| Compound | Space group | Case | Theory | Remark | V/N [Å³/atom] |
|---|---|---|---|---|---|
| Ta2AgAl | Pmmm | - | DFT-PBE | - | 17 |
| CrSiO4 | Cmmm | - | MACE-MPA-0 (machine-learned potential) | - | 9 |
| Ta3Nb3Si4 | Amm2 | -0.8% biaxial strain in the (001) plane | DFT-PBE | - | 16 |
| ReLi2Cl6 | R-3 | - | rVV10 | not the ground state | 21 |